Calculated properties

intermediate of the gas-phase reaction Ru(C2H5)Cp(CO)2 + Si(O)(OSiH3)2 → Ru(OSi(OSiH3)2(CH2CH3))Cp(CO)2, singlet, in which the incoming O or N is bound to a CO's carbon; second reactant: a molecular model of a silanone, which is an Si=O; surface modeled: silica by ωB97M-V//ωB97X-D3(BJ) (remark: not checked against measurements) => enthalpy at 298 K relative to the separated reactants -124.7 kJ/mol
H at the coherently matched interface of an h-BN bilayer with Cu(111), A = 0.66 nm² per solute, coincidence lattice of 1:1 surface meshes, azimuthal rotation 0°, BN strained by 0.7% and 0.7% by r²SCAN+rVV10 (remark: not checked against measurements; an idealized interface, with no sites tried inside the BN; may not be fully relaxed; includes a transfer of charge that parted faces wouldn't have) => free-surface segregation energy from an interstitial site in bulk Cu (negative if bound) (solute on the BN fracture surface) 1.83 eV